Simulation summary

crystal & symmetry & system & theory & remark & result \\
\hline
near-interface O vacancy in a-SiO$_{2}$/β-Ga$_{2}$O$_{3}$($\bar{2}$01) & - & site in the amorphous SiO$_{2}$ film, 1.4 Å off interface 1, CN = 2 (Si) & HSE & one site in one model; a metastable level; not converged with the cell's size; this method missed its lab check & thermodynamic transition level ε(+2/+1) relative to the β-Ga$_{2}$O$_{3}$ VBM 4.03 eV; transition level below conduction band of β-Ga2O3 (+2/+1) 0.16 eV; (+2/+1) charge transition level above the a-SiO$_{2}$ VBM 4.86 eV; conduction band minimum of amorphous SiO$_{2}$ minus the (+2/+1) charge transition level 2.62 eV \\
Mo$_{3}$Al$_{2}$C & P4$_{1}$32, cubic & geometry optimized at the r²SCAN level & LAK + Boltzmann transport with a constant mean free path & the same calculation in r2SCAN missed its lab check & ordinary Hall coefficient for ω$_{cτ}$ ≪ 1 at 295 K (R$_{H}$ < 0 for electrons) 9.78 ×10⁻¹⁰ m³/C \\
Mo$_{2}$C & Pbcn, orthorhombic & $\mathrm{Ni_{i}}$ diffusion, axes a < c < b & optB86b-vdW on r2SCAN geometries & not checked against measurements & migration barrier within the (010) plane 1.57 eV; migration barrier in all three dimensions 1.64 eV; solution energy at the highest saddle point, relative to bulk Ni 4.58 eV \\
amorphous Al$_{2}$O$_{3}$ with 7.2 OH/nm² & - & reaction O-H* + SiMe3(OMe) → O-SiMe3* + MeOH (SiMe3(OMe) = methoxytrimethylsilane), 1.11 nm² slab cell, gas phase at 10 Pa & transition-state theory on optB88-vdW//r2SCAN+rVV10 & not checked against measurements; one patch of a glass that a learned potential made; the slab has a lower form & k$_{B}$ T² d ln k$_{des}$/dT for the gaseous product at 250 °C 0.68 eV; log10 k$_{des}$ (k$_{des}$ in s⁻¹) for the gaseous product at 250 °C 11.5 \\
atomic H adsorbed on bare tetragonal W2N(001), of the β-Mo2N type & - & coverage 0.68 per nm² & r2SCAN+rVV10 & this method missed its lab check; the surface is metastable, as it has a lower form & adsorption energy E$_{ads}$ (negative = exothermic) -3.07 eV; adsorption energy referenced to half a gas-phase H$_{2}$ molecule -0.74 eV \\
anatase TiO$_{2}$ & I4$_{1}$/amd, tetragonal & complex of a titanium vacancy and substitutional tungsten on the titanium site (VTi–WTi), at the energy minimum of the migration path & GGA-PBEsol & not checked against measurements & lowest principal elastic dipole moment at charge -2 and E$_{F}$ = E$_{v}$ (positive sign: defect expands the lattice) -1.8 eV; elastic dipole P$_{mid}$ (intermediate eigenvalue, positive for outward expansion of the crystal), charge -2, E$_{F}$ = VBM 8.9 eV; largest principal value of the elastic dipole tensor in charge state -2 with the Fermi level at the VBM (positive for lattice expansion) 12.4 eV \\
C & Fd$\bar{3}$m, cubic & (111) face, slab thickness 18.5 Å, relaxed 1×1 surface cell, interlayer spacing at the cut 1.54 Å, C at a depth of 2.49 Å from the outermost atom & r²SCAN & - & outward displacement from the ideal bulk position 0.01 angstrom; in-plane shift Δr$_{∥}$ from the bulk lattice site 0.00 angstrom; partial charge from Bader analysis 0.00 e; closest C–C separation 1.535 angstrom; local magnetic moment 0.00 μB \\
free-standing HfO$_{2}$ slab (parent phase: polar orthorhombic Pca21, orientation: (011), cation layers: 8) & - & polar along c, added F⁻/H⁺ ion pairs at 1 per 37 Å² cell, anion on the positive face and cation on the negative & r2SCAN+rVV10 & not checked against measurements & surface stress component parallel to the 5.22 Å lattice vector (positive = tensile) -0.25 N/m; diagonal component of the surface stress tensor perpendicular to the 5.22 Å lattice vector (tension taken as positive) 4.04 N/m; magnitude of the shear component of the surface stress along the 5.22 Å axis 0.10 N/m \\
α-cristobalite SiO$_{2}$(101) with 4.9 Q³ silanols/nm² & - & Zr atom (in C6H17N2OZr; bonded to 2 N and O, and to 2 O of the surface) of the adsorbed product of the step O-Zr(NEtMe)3* + H2O → O-Zr(NEtMe)2(OH)* + HNEtMe (earlier: Zr(NEtMe)4 binds at O-H and loses NEtMe as HNEtMe), θ = 0.61 nm⁻² & PBEsol ΔSCF on r2SCAN+rVV10 geometries & not checked against measurements; the product may have lower forms; less sure for a transition metal in a compound & core-level Zr 3d5/2 binding-energy shift (relative to Zr bonded to 4 N in gaseous Zr(NEtMe)4) 1.13 eV \\
4H-SiC & - & substitutional tungsten on the carbon site (WC), at the 2b Wyckoff position with 4 Si nearest neighbours, average distance 1.88 Å & r²SCAN & - & net atomic charge of W from Bader analysis, defect charge state +3 0.23 e; net atomic charge of W from Bader analysis, defect charge state +2 -0.04 e; net atomic charge of W from Bader analysis, defect charge state +1 -0.48 e; net atomic charge of W from Bader analysis, defect charge state 0 -0.69 e; net atomic charge of W from Bader analysis, defect charge state -1 -0.51 e \\
Ni13Ga9 & C2/m & r2SCAN structure, axes b < c < a & HSE06 + Boltzmann transport with a constant mean free path & not checked against measurements & transverse Lorentz-force magnetoresistance Δρ/ρ (mean over three axes, B × MFP = 100 T nm) 3.2 %; transverse Lorentz-force magnetoresistance Δρ/ρ (mean over three axes, B × MFP = 1000 T nm) 70 %; longitudinal orbital magnetoresistance Δρ/ρ at Bℓ = 100 T nm, averaged over three axes 1.7 %; longitudinal orbital magnetoresistance Δρ/ρ at Bℓ = 1000 T nm, averaged over three axes 26 % \\
bare NiSi(010), in the setting Pnma, whose b is the shortest axis & - & C atom (in C10H10Ru; bonded to H, 2 C and Ru; one of 8 alike) of reacted RuCp2 (rearranged), coverage 0.89 per nm² & RPBE ΔSCF on r2SCAN+rVV10 geometries & its lab check passed, but had no case like this; the thin slab distorts; the surface is metastable, as it has a lower form; other products may be lower & C 1s XPS peak position on a Fermi-referenced binding-energy scale calibrated with one measured line 285.36 eV \\